Computed values

crystal	symmetry	system	method	remark	result
bixbyite In2O3	Ia-3	vacancy of In, on the In site with 6 O neighbours at a mean 2.19 Å, net spin 3 μB at charge +2 and 2 μB at charge +1	r2SCAN meta-GGA	the same atoms are lower as another defect; the spin is unsure; one charge would lose its carrier to a band; from an extrapolated curve; such barriers missed their lab check, and real ones can be far lower	Marcus-theory energy barrier to electron capture, initial charge +2 1.10 eV
wurtzite Al0.67Sc0.33N with La on 8.33% of the cation sites	-	stress-free, one quasi-random Al28Sc16La4N48 cell, uniform polarization reversal through the layered hexagonal structure	GGA-PBEsol	not checked against measurements	ΔE<sub>sw</sub> (switching barrier) 113.9 meV per formula unit; E<sub>reversed</sub> − E<sub>initial</sub> (dopants fixed in place) 10.7 meV per formula unit; c-axis spontaneous polarization, half the polarization change on switching 102.5 μC/cm2
gas-phase protolysis Mo(N(CH3)2)4 + CH3OH → Mo(N(CH3)2)3(CH3O) + HN(CH3)2	-	-	r2SCAN-D4//ωB97X-D3(BJ)	the same calculation in ωB97M-V missed its lab check on activation energies	ΔH‡(298 K) relative to separated reactants on the singlet surface 3.0 kJ/mol
(101) surface of α-cristobalite SiO<sub>2</sub> with a single-silanol density of 4.9 nm⁻²	-	C atom (in C8H12Ir; bonded to H, 2 C and Ir; one of 4 alike) of the adsorbed product of the step O-H* + Ir(EtCp)(cod) → O-Ir(cod)* + EtCpH (cod = 1,5-cyclooctadiene), adsorbate coverage of 0.61 per nm²	PBEsol ΔSCF on r2SCAN+rVV10 geometries	not checked against measurements; the product may have lower forms	core-level C 1s binding-energy shift (relative to C bonded to H, 2 C and Ir in gaseous Ir(EtCp)(cod), 1.43, 1.44 and 2.23 Å from its heavy neighbours) -0.04 eV
m-HfO<sub>2</sub>	-	Si<sub>Hf</sub>-V<sub>O</sub> associate, q = -2, 3-fold coordinated O site, host O–Hf bond lengths 2.04–2.14 Å	r2SCAN meta-GGA	such values missed their lab check, which had only other elements; the frozen core may make Hf's shifts 10 to 20% too large	Hf 4f E<sub>B</sub>(defective) − E<sub>B</sub>(pristine) in the initial-state picture for an atom 2.4 Å from the defect centre -0.72 eV; Hf 4f E<sub>B</sub>(defective) − E<sub>B</sub>(pristine) in the initial-state picture for an atom 2.6 Å from the defect centre -0.11 eV; Hf 4f E<sub>B</sub>(defective) − E<sub>B</sub>(pristine) in the initial-state picture for an atom 3.9 Å from the defect centre -0.37 eV; Hf 4f E<sub>B</sub>(defective) − E<sub>B</sub>(pristine) in the initial-state picture for an atom 4.0 Å from the defect centre -0.57 eV; Hf 4f E<sub>B</sub>(defective) − E<sub>B</sub>(pristine) in the initial-state picture for an atom 4.3 Å from the defect centre -0.58 eV
Ga1 In1 O4 Zn1	R3m, No. 160	vanadium at the Zn position, ordered host, defect charge +3, defect density 1E20/cm³, carrier scattering of phonons omitted, direction-averaged	PBEsol (partly with r2SCAN force constants) + T-matrix and Boltzmann transport	the same calculation in r2SCAN missed its lab check on dopants that give free carriers; the real, disordered material conducts heat much less well	LTC at 300 K with the defect modelled solely by its mass difference ΔM 23.0 W m⁻¹ K⁻¹
Al	Fm-3m, No. 225	unsupported nanowire of diameter 1.28 nm with its axis along [110], made, 23 atoms per unit cell, T = 300 K, transport along the wire axis	RPBE on rescaled r2SCAN geometries	not checked against measurements	ballistic Landauer conductance at μ − E<sub>F</sub> = -0.2 eV 24.8 G₀; ballistic Landauer conductance at μ − E<sub>F</sub> = -0.1 eV 23.4 G₀; ballistic Landauer conductance at μ − E<sub>F</sub> = +0.1 eV 27.3 G₀; ballistic Landauer conductance at μ − E<sub>F</sub> = +0.2 eV 25.8 G₀
zincblende AlP	F-43m, No. 216	Cu<sub>i</sub>, 1×10²⁰ cm⁻³ of defects in the +1 charge state, neglecting phonon-carrier scattering	PBEsol (partly with r2SCAN force constants) + T-matrix and Boltzmann transport	the same calculation in r2SCAN missed its lab check on dopants that give free carriers; the defect's scattering is probably a little low	reduction in lattice thermal conductivity at 300 K 53 %; Δ(1/κ) at 300 K 14 m K/kW
AlEt3 adsorbed on Si0.5Ge0.5(100), with OH on each dimer's Si and H on its Ge, on alternate sides of the row	-	molecularly adsorbed at 0.82 per nm²	r2SCAN+rVV10	one random arrangement of the alloy; at best metastable, as a reacted form is lower in r2SCAN+rVV10	shortest adsorbate–surface Al–O distance 1.96 Å; maximum adsorption-induced Al–C bond length change 0.035 Å
N on O's site in amorphous In-Ga-Zn oxide (In:Ga:Zn = 1:3:2)	-	at an O site originally bonded to Ga at 1.85 Å, Ga at 1.87 Å, Ga at 1.89 Å	DD-PBE0	a learned potential made the glass; not checked against measurements, and a related check on crystals missed; a single hole may be bound too weakly; one site in one model	effective correlation energy U_eff 0.00 eV
gas-phase dissociative ionization e⁻ + Nb(OMe)2 → Nb(OMe)⁺ + OCH3 + 2 e⁻	-	-	CCSD(T)//ωB97X-D3(BJ)	not checked against measurements	minimum energy thermochemically required for the reaction at 0 K 11.43 eV
amorphous Si<sub>3</sub>N<sub>4</sub> with surface densities of 4.3 NH<sub>2</sub> and 4.3 NH per nm²	-	hydridodimethylaluminium adsorbed, slab cell with a surface area of 1.16 nm²	HSE06-D3(BJ)//r2SCAN+rVV10	not checked against measurements; one patch of a glass that a learned potential made; the slab has a lower form	energy change on adsorption of the intact molecule (negative if bound) -1.98 eV
decomposition of chemisorbed or physisorbed Al(CH<sub>3</sub>)<sub>2</sub>Cl<sub>2</sub> to surface-bound Al(CH<sub>3</sub>)<sub>2</sub>Cl and Cl on Al/Ir-terminated IrAl(110)	-	-	harmonic transition-state theory on rev-vdW-DF2	this method missed its lab check on barriers	log10 of the forward rate constant in s⁻¹ at 200 °C 10.3; log10 of the forward rate constant in s⁻¹ at 300 °C 10.7; log10 of the forward rate constant in s⁻¹ at 400 °C 10.9; log₁₀(k_−1/s⁻¹), reverse step, per site with θ = 1 for each reacting adsorbate, T = 300 °C 4.8
W(110) with a terrace Cl coverage of 3.5 nm⁻²	-	etch step *WOCl + *Cl → WOCl2(g) (the W is an adatom, and takes Cl from the terrace), A = 1.13 nm² per surface cell	rev-vdW-DF2//r2SCAN+rVV10	not checked against measurements	barrier height 1.08 eV; reverse barrier from an intermediate 0.02 eV
gas-phase dissociative electron attachment e⁻ + Fe(C2Me2)(CO)3 → Fe(C2Me2)(CO)2⁻ + CO	-	C2Me2: 2-butyne	PBE0-D3(BJ)//ωB97X-D3(BJ)	not checked against measurements; the double hybrid and the other functionals disagree	minimum energy thermochemically required for the reaction at 0 K -0.16 eV
gas-phase formation of NbHI<sub>4</sub> and Al(CH<sub>3</sub>)<sub>2</sub>I from NbI<sub>5</sub> and AlH(CH<sub>3</sub>)<sub>2</sub> via ligand exchange	-	-	transition-state theory with Eckart tunneling on PW6B95-D3(BJ)//ωB97X-D3(BJ)	not checked against measurements; in ωB97M-V at 300 °C it's limited by collisions, so only an upper bound; overstated, as the saddle lies below the reactants	base-10 logarithm of the limiting high-pressure rate constant k<sub>∞</sub> in cm³ molecule⁻¹ s⁻¹ at 100 °C -9.5; base-10 logarithm of the limiting high-pressure rate constant k<sub>∞</sub> in cm³ molecule⁻¹ s⁻¹ at 200 °C -9.5; base-10 logarithm of the limiting high-pressure rate constant k<sub>∞</sub> in cm³ molecule⁻¹ s⁻¹ at 300 °C -9.4; base-10 logarithm of the limiting high-pressure rate constant k<sub>∞</sub> in cm³ molecule⁻¹ s⁻¹ at 400 °C -9.4
elementary step cyclo[CH(SiH<sub>3</sub>)CHCHCHCH]* → cyclo[CH(SiH<sub>2</sub>)CHCHCHCH]* + H* on the Ni/Si-terminated NiSi(111) surface	-	-	rev-vdW-DF2	not checked against measurements	ΔE<sub>r</sub> (each adsorbed species calculated separately) -0.90 eV
bare Ru(0001)	-	reaction Ru(tmm)(CO)3 → Ru(tmm)(CO)2* + CO* (Ru(tmm)(CO)3 = tricarbonyl(trimethylenemethane)ruthenium) at a full inhibitor layer of pyridine (bound by pyridine → pyridine*; 2.5 per nm²), less one molecule per cell,, 1.57 nm² cell	optB88-vdW//r2SCAN+rVV10	not checked against measurements	ΔE<sub>TS</sub> (vs. separated reactants) -3.00 eV; change in transition-state energy on inhibition, inhibited minus uninhibited, most favourable site on each surface 0.15 eV; adsorbed-product state energy with respect to the isolated reactants -3.03 eV
additional aluminum atom in the amorphous W<sub>39</sub>Si<sub>23</sub>N<sub>38</sub> matrix	-	relaxed from the largest voids, site-averaged	PBEsol on r2SCAN geometries	the same calculation in r2SCAN missed its lab check; a learned potential made the glass; the glass settled further at some sites; single hops understate the barrier to diffusion	E<sub>m</sub> of the easiest single hop 1.27 eV; E<sub>sol</sub> at the saddle point of the easiest hop, referenced to bulk Al 0.30 eV
acetylacetone (enol) adsorbed on bare anatase TiO2(101)	-	coverage 0.86 per nm², intact	RPA@PBEsol//r2SCAN+rVV10	-	E<sub>slab</sub>+ads − E<sub>slab</sub> − E<sub>ads</sub>,free -1.09 eV
gas-phase reaction SiMe3(OMe) + HF → SiMe2F(OMe) + CH4	-	-	r2SCAN-D4//PBE0-D3(BJ)	not checked against measurements; the barrier from the reactants' complex may be much higher	ΔH^‡ at 298 K for one step, referenced to isolated reactants 108.4 kJ/mol
gaseous Fe(chd)(CO)2	-	name: dicarbonyl(1,3-cyclohexadiene)iron	B2GP-PLYP-D3(BJ)//ωB97X-D3(BJ)	the triplet is spin-contaminated, so the true gap may differ much; a ground state's spin is unsure	singlet–triplet splitting ΔE<sub>ST</sub> (triplet minus singlet, no ZPE) 1.36 eV
amorphous Si<sub>44</sub>N<sub>62</sub>H<sub>26</sub> (a model of SiN:H at 20 at.% H concentration)	-	reaction Si-N + NH3 → Si-NH2 + H-N of one molecule with one Si-N bond, in the product state for one representative 1.72 Å Si–N bond, attacked Si initially coordinated by 4 N, leaving N by 3 Si at 123° and 147° to that bond	r2SCAN+rVV10	the glass is a bond-switching model; other bonds change too; the attacked bond doesn't fully break	net atomic charge on the attacked Si (Bader) 3.11 e; Bader charge on the leaving N atom -2.00 e; QTAIM charge of the molecule's N atom -1.61 e; Bader charge of the transferred hydrogen 0.44 e
the gas-phase ion-pair formation e⁻ + SnH2(tBu) → SnH(tBu)⁺ + H⁻ + e⁻	-	-	ωB97M-V//ωB97X-D3(BJ)	not checked against measurements	minimum energy thermochemically required for the reaction at 0 K 8.69 eV